Task: estimate the r2SCAN with semicore states result for an In atom (bonded to 6 O at 2.17 to 2.23 Å) in amorphous indium-zinc oxide (5:1 In:Zn) (defect-free, melt-quenched sample 3) (remark: such values missed their lab check, which had only other elements; a learned potential made the glass).
Answer: quadrupole coupling constant C_Q of ¹¹⁵In 98 MHz

Q: What does r2SCAN with semicore states give for an In atom (bonded to 6 O at 2.06 to 2.47 Å) in amorphous indium-gallium oxide (2:1 In:Ga) (defect-free, melt-quenched sample 3) (remark: such values missed their lab check, which had only other elements; a learned potential made the glass; the sign means little, as η is near 1)?
A: The quadrupole coupling constant C_Q of ¹¹⁵In is 271 MHz.

Task: estimate the DFT-r2SCAN result for an In atom (bonded to 6 O; 3.41 Å from the defect) at interstitial H (charge -1; as H on metal; nearest metals In at 1.9 Å, In at 2.1 Å, In at 2.9 Å, In at 3.3 Å and In at 3.4 Å) in amorphous form of In<sub>2</sub>O<sub>3</sub> (remark: such values missed their lab check, which had only other elements; a learned potential made the glass; usually not the lowest form at this charge; the sign means little, as η is near 1).
Answer: quadrupole coupling constant C_Q of ¹¹⁵In -128 MHz and quadrupole asymmetry parameter η 0.97

Task: estimate the LAK on r2SCAN geometries result for an In atom (bonded to 5 O at 2.04 to 2.35 Å) in a-In–Ga–Zn–O with cation ratio In:Ga:Zn = 1:3:6 (defect-free, melt-quenched sample 5) (remark: such values missed their lab check, which had only other elements; a learned potential made the glass).
Answer: quadrupole coupling constant C_Q of ¹¹⁵In -138 MHz

Task: estimate the LAK on r2SCAN geometries result for an In atom (bonded to 6 O at 2.10 to 2.47 Å) in a-In–Ga–Zn–O with cation ratio In:Ga:Zn = 2:3:1 (defect-free, melt-quenched sample 3) (remark: such values missed their lab check, which had only other elements; a learned potential made the glass; the sign means little, as η is near 1).
Answer: quadrupole coupling constant C_Q of ¹¹⁵In -286 MHz

Q: What does LAK on r2SCAN geometries give for an In atom (bonded to 6 O; 2.71 Å from the defect) at interstitial H (charge +1; as a hydroxyl; nearest metals In at 2.7 Å, In at 2.8 Å, In at 3.0 Å, Ga at 3.2 Å and Ga at 3.3 Å) in low-density amorphous InGaZnO<sub>4</sub> (5.53 g/cm³) (remark: such values missed their lab check, which had only other elements; a learned potential made the glass; includes a lasting rearrangement of the glass; the sign means little, as η is near 1)?
A: The quadrupole coupling constant C_Q of ¹¹⁵In is -199 MHz.

Q: What does DFT-r2SCAN give for an In atom (bonded to 5 O and 1 H; to 5 O without the defect; 1.87 Å from the defect) at interstitial H (charge -1; as H on metal; nearest metals In at 1.8 Å, In at 1.9 Å, Zn at 2.6 Å, In at 3.2 Å and Zn at 3.5 Å) in amorphous In-Zn oxide (In:Zn = 2:1) (remark: such values missed their lab check, which had only other elements; a learned potential made the glass; usually not the lowest form at this charge)?
A: The quadrupole coupling constant C_Q of ¹¹⁵In is 118 MHz and the quadrupole asymmetry parameter η is 0.61.

Q: What does LAK on r2SCAN geometries give for an In atom (bonded to 5 O; 2.66 Å from the defect) at interstitial H (charge +1; as a hydroxyl; nearest metals Zn at 2.5 Å, Zn at 2.5 Å, In at 2.7 Å, In at 2.7 Å and In at 2.7 Å) in amorphous In-Ga-Zn oxide (In:Ga:Zn = 1:1:2) (remark: such values missed their lab check, which had only other elements; a learned potential made the glass; includes a lasting rearrangement of the glass)?
A: The quadrupole coupling constant C_Q of ¹¹⁵In is -246 MHz.